DFT results

* N1 Zr1 [No. 225], under a constant hydrostatic tension of 2 GPa, in shear on (110) along [1-10], other stresses relaxed, stress and strain counted from the hydrostatic state: DFT-r2SCAN interatomic distance of the most elongated Zr-N neighbor pair at 0% applied shear strain 2.299 Å, interatomic distance of the most elongated Zr-N neighbor pair at 1.4% applied shear strain 2.315 Å, interatomic distance of the most elongated Zr-N neighbor pair at 3.5% applied shear strain 2.342 Å, interatomic distance of the most elongated Zr-N neighbor pair at 7% applied shear strain 2.391 Å, interatomic distance of the most elongated Zr-N neighbor pair at 10.5% applied shear strain 2.445 Å